- PbBi2Nb2O9 (Cmc21): r2SCAN net magnetization 0.00 μB/atom
- rhombohedral Sr3(AsO4)2 (R-3m, #166), (0001) slab, atoms: as cut: r2SCAN+rVV10 ionization energy (IE) calculated with a semilocal XC functional 3.94 eV, electron affinity χ from a semilocal functional -1.12 eV
- monoclinic CoV3O9 (C2/c, #15): r2SCAN net magnetization 0.00 μB/atom
- triclinic Cd2Al6Te11 (P1, #1): r2SCAN+rVV10 density ρ 4.87 g/cm^3, signed distance to the hull of all other phases (positive above) 2 meV per atom, crystal binding energy relative to isolated atoms 3.32 eV atom⁻¹
- cubic Ni2Sc2O7 (Fd-3m, #227): r2SCAN formation energy per atom -2.27 eV atom⁻¹
- triclinic V16N17 (P1, #1): r2SCAN modulus of elasticity in shear 234 GPa, Young modulus 567 GPa
- hexagonal Sr3CuSbTe2 (P63/mmc, #194): r2SCAN+rVV10 net magnetization 0.00 μB/atom
- NaTiO(PO4) (P21/c): r2SCAN V/N 11.3 A^3/atom
- Mg2CuZn3 (R-3m), (0001) surface: r2SCAN γ_surf 1.27 J/m²
- triclinic Pt2Br3F5 (P-1, #2): rev-vdW-DF2 formation energy per atom -0.95 eV atom⁻¹
- CsHf6Ta6Ge3C6Cl6 (P-62m): r2SCAN V/N 18.4 A^3/atom
- rhombohedral Zr19N20 (R3m, #160): r2SCAN incompressibility 247 GPa
- orthorhombic ScNiGa2 (Cmcm, #63), (010) slab, without spin polarization: r2SCAN WF 3.46 eV
- tetragonal V2Re (I4/mmm, #139), compare: mixture: BEEF-vdW against the same mixture relaxed again BEEF-vdW decomposition energy ΔEd (compound minus competing-phase mixture) -10 meV per atom
- cubic MnN (F-43m, #216): r2SCAN+rVV10 V/N 10.9 A^3/atom
- V4Cr2Tc3 (P-3m1): r2SCAN V/N 13.4 A^3/atom